Simulation summary

alpha-GeTe (space group R3m), Rh substituting for Ge, 1 in 16; PBEsol; ΔE_sub: 0.4 eV
CoGa₄Al (space group I4/mcm), Sn-for-Al substitution, 1 in 4; HSE06; ΔE_sub: 0.9 eV
Mg₂Sc₂Ir₄B (space group I4/mmm), N-for-B substitution, 1 in 4; PET-OMat-S (machine-learned potential); ΔE_sub: 1.7 eV
TiO₂-II, Ce-for-Ti substitution, 1 in 8; HSE06 (remark: doubtful: it includes the strain energy of another functional's geometry); ΔE_sub: -0.4 eV
Sr₃Fe₂GaO₉ (space group P3̄m1), Zn-for-Fe substitution, 1 in 6; HSE06 (remark: doubtful: it includes the strain energy of another functional's geometry); ΔE_sub: 2.9 eV
stannite Cu₂CdSiTe₄ (space group I4̄2m), Pd-for-Cu substitution, 1 in 8; PBEsol; ΔE_sub: 0.2 eV
ScRuAl₅ (space group P4/mmm), Au-for-Ru substitution, 1 in 4; HSE06 (remark: doubtful: it includes the strain energy of another functional's geometry); ΔE_sub: 1.1 eV
Cd2SSe (space group P-1), Cl substituting for S (site 1 of 2), 1 in 9; PBEsol+D3 (remark: doubtful: it includes the strain energy of another functional's geometry); ΔE_sub: -0.9 eV
CaPd₄Sn₂ (space group I4/mcm), Cu-for-Pd substitution, 1 in 16; PBEsol (remark: doubtful); ΔE_sub: 0.7 eV
In₃Al₂P₅ (space group C2/m), Si-for-Al substitution, 1 in 6; PET-OMAD-S (machine-learned potential); ΔE_sub: 0.5 eV
MoCo₃Si₅ (space group I4̄m2), Ru-for-Co substitution (next to 8 Si), 1 in 12; N12; ΔE_sub: 0.9 eV
Nb₂Co₈NiAl (space group P3m1), Au-for-Co substitution (site 4 of 4), 1 in 24; PET-OMat-S (machine-learned potential); ΔE_sub: 0.9 eV
AlNbO4 (space group P2), F substituting for O (site 4 of 6), 1 in 24; HSE06; ΔE_sub: 0.6 eV
MgCd3S3Te (space group Cm), As substituting for Te (next to 3 Cd and 1 Mg), 1 in 4; r²SCAN; ΔE_sub: 1.5 eV
In3Ga2As3Sb2 (space group F222), Ge substituting for Ga, 1 in 6; MACE-MPA-0 (machine-learned potential); ΔE_sub: 0.9 eV
Mo₃SnS₄Se₄ (space group P3m1), As-for-S substitution (site 2 of 4), 1 in 12; PET-OMat-S (machine-learned potential) (remark: doubtful: it includes the strain energy of another functional's geometry); ΔE_sub: 1.4 eV
monoclinic ZrO₂ (space group P2₁/c), Mo-for-Zr substitution, 1 in 8; LDA (remark: doubtful: it includes the strain energy of another functional's geometry); ΔE_sub: 6.5 eV
weissbergite (TlSbS₂) (space group P1̄), Te-for-S substitution (site 4 of 4), 1 in 16; r²SCAN (remark: doubtful: it includes the strain energy of another functional's geometry); ΔE_sub: 0.6 eV
Pb₆SSeTe₄ (space group P1), Al-for-Pb substitution (next to 2 S and 4 Te), 1 in 18; r2SCAN+rVV10 (remark: doubtful); ΔE_sub: 0.3 eV
Pt₂Ag (space group I4/mmm), Au-for-Pt substitution, 1 in 18; r²SCAN; ΔE_sub: -0.1 eV
CuF₃ (space group Im3̄), Cd-for-Cu substitution, 1 in 8; HSE06 (remark: doubtful: the cells may differ in a second way, such as a distortion that only some of them made, so their differences needn't come from the stated change); ΔE_sub: -4.5 eV
Mg₂HgZnTe₄ (space group P4̄m2), Ga-for-Zn substitution, 1 in 4; MS-PBEl (remark: doubtful: it includes the strain energy of another functional's geometry); ΔE_sub: 0.7 eV
LaCu₂Bi₂S₂O₄ (space group C2/m), I-for-S substitution, 1 in 8; LDA (remark: doubtful: it includes the strain energy of another functional's geometry); ΔE_sub: -0.5 eV
D022 HfGa₃, In-for-Ga substitution (site 2 of 2), 1 in 27; PET-OMat-S (machine-learned potential); ΔE_sub: 0.5 eV